{"compound": "Y2Pd4P3", "space_group": "I-4m2", "method": "r²SCAN", "magnetic moment [μB/atom]": 0.00}